Computed values

r²SCAN predicts that Au2Cs6ORb2 (C2/m) has a modulus of the gold nuclear quadrupole coupling e²Qq/h of 73.3 MHz and a highest-frequency Au NQR line of 36.7 MHz.
r²SCAN gives SrAuO2 (Pmma) a modulus of the gold nuclear quadrupole coupling e²Qq/h of 400 MHz and a highest-frequency Au NQR line of 218 MHz.
r²SCAN gives F6MgOs (R-3) a modulus of the osmium nuclear quadrupole coupling e²Qq/h of 944 MHz and a highest-frequency Os NQR line of 473 MHz.
r2SCAN+rVV10 predicts that AuBi4Pd (I4/mcm) has a modulus of the gold nuclear quadrupole coupling e²Qq/h of 36.6 MHz and a highest-frequency Au NQR line of 18.3 MHz.